Formula  Space group  Case  Method  Remark  Result
TlCdFI₂  P2₁/m  fixed TlCdFBr₂ cell  DD-PBE0  -  calculated band gap 3.07 eV
AgHg2InS4  Cm  -  PET-OMat-S (machine-learned potential)  -  ΔHf -0.27 eV atom⁻¹
Co₃NiGeSi₃  R3  -  DFT-r2SCAN  -  cell length a 6.271 angstrom; cell parameter along the c axis 7.757 angstrom; density ρ 7.399 g/cm^3; mean nearest-neighbour (NN) spacing 2.314 angstrom
TaNb3TiN5  P3m1  -  DFT-PBEsol  -  single-crystal elastic constant C33 811.1 GPa; single-crystal elastic constant C44 196.4 GPa; Hill-averaged Poisson ratio 0.234; longitudinal sound velocity vl (polycrystalline) 8.155 km s⁻¹; aggregate shear-wave velocity VS 4.808 km s⁻¹; Debye temperature ΘD from the average sound velocity 726.0 K
Ba2CaAl  P4mm  on the lattice of Sr2CaAl  DFT-PBEsol  -  phonon-limited basal-plane resistivity at 300 K 79.38 micro-ohm cm; ρc (phonon-limited, 300 K) 252.0 micro-ohm cm; electron-phonon interaction constant lambda 0.858; electron MFP at 300 K 2.188 nm
NaZnSeH  R-3m  +1.5% biaxial strain in the (11-20) plane, other dimensions held  DFT-r2SCAN  -  minimum optical phonon frequency ω_min at the Γ point (imaginary modes negative) 46.89 cm⁻¹; mean electronic dielectric constant ε∞ 4.576; isotropically averaged refractive index n(λ → ∞) 2.139
Cd₂HgSeTe₂  Cm  sheared by +3.38% between the [001] and [010] axes  DFT-PBEsol  without LO-TO splitting  top zone-centre optical mode 175 cm⁻¹
ZnWN₂  P6₃mc  -  DFT-PBEsol  -  bulk elastic modulus 266 GPa